| Compound | Symmetry | Functional | Result |
|---|---|---|---|
| KNbTeO6 | Pnma | r2SCAN meta-GGA | V/N 15.1 Å³ per atom |
| ordered AgTe1.5Se0.5 | P-3m1 | PBEsol, harmonic | lowest zone-centre optic phonon wavenumber calculated with PBEsol (negative when imaginary) 49 cm-1; ω_max(Γ) (PBEsol, no NAC) 161 cm-1; min ωph(q) over cell-doubling q (PBEsol, < 0 if imaginary) 32 cm-1; GGA-PBEsol frequency of the leading phonon instability (negative, 0 if absent) 0 cm-1; PBEsol highest phonon frequency ω_max 161 cm-1; average phonon frequency (PBEsol) 89 cm-1 |
| H2 La1 Ni1 Sn1 | P63/mmc | r2SCAN+rVV10 | formation energy from the elements -0.66 eV per atom |
| SrCaAs2 | P-62m | r2SCAN+rVV10 | density ρ 4.07 g/cm3; energy relative to competing phases 0 meV/atom; cohesive energy (E_coh) 3.86 eV per atom |